DFT results

Al3B4N7 (R3m) was studied in optB88-vdW, where its theoretical E_gap equals 3.34 eV. YSc5WO12 (P1, no. 1) (biaxial ε∥ = +2%, (001) plane) was studied in DD-r2SCANH, where its theoretical E_gap equals 5.32 eV. Within r2SCANh, In2AlGaSe6 (P1) is found to have a theoretical E_gap of 2.00 eV. Within TASK, InVO4 (Cmcm) is found to have a theoretical E_gap of 4.04 eV. Within B3PW91, ordered In0.8Ga0.2P0.4Sb0.6 (R3m, no. 160) is found to have a theoretical E_gap of 0.22 eV. LiBaP (P-6m2, no. 187) was studied in DFT-HSE06, where its theoretical E_gap equals 1.38 eV. Within DFT-HSE06, rubidium hexafluorobromate (R-3m, no. 166) is found to have a theoretical E_gap of 5.36 eV. selenium dioxide (P212121, no. 19) was studied in DFT-HSE06, where its theoretical E_gap equals 4.80 eV. Within rVV10, sulfur dioxide (P212121, no. 19) is found to have a theoretical E_gap of 2.48 eV. Within DFT-PBEsol, CaInGa2 (Cmcm, no. 63) is found to have a theoretical E_gap of 0.00 eV. Within vdW-DF-C09, Pt6AuSb (Fm-3m, no. 225) is found to have a theoretical E_gap of 0.00 eV. Within HSE06+D3(BJ), PtCl3I (C2/m, no. 12) is found to have a theoretical E_gap of 1.27 eV.